We ran r²SCAN on SrC2 (No. 71) and found that its electron density of states mass is 0.81 m_e, its effective density of conduction states at 300 K is 1.8e+19 per cm³, its distance to the next conduction band is 1.13 eV, its hole mass is 1.3 m_e, its hole density of states mass is 3.7 m_e and its effective density of valence states at 300 K is 1.8e+20 per cm³.